First-principles data

According to r2SCAN+rVV10, an inhibitor layer of pyrrole (bound by pyrrole → C4H4N* + ½ H2) on clean Mo(110) (1.54 nm² of surface per supercell) (remark: this method missed its lab check on layers' densities and losses; the full layer is unfavourable at 200 °C and 100 Pa) has a reaction energy per molecule for raising the grafting density from 3.9 to 4.6 nm⁻² of -0.16 eV and a reaction energy per molecule for raising the grafting density from 4.6 to 5.2 nm⁻² of 0.78 eV. At the BEEF-vdW on rev-vdW-DF2 geometries level, an ordered monolayer of the silanetriol C12H28O3Si (O-H* + R-Si(OH)3 → O-Si(OH)2R* + H2O, R = dodecyl) on hydroxylated α-Al2O3(0001) slab with 15.3 bridging OH per nm² of surface (remark: not checked against measurements; the silanes aren't cross-linked; a small difference, which magnifies errors) shows a differential reaction energy per molecule from 3.41 to 5.11 molecules/nm² (negative = favorable) of 0.5 eV.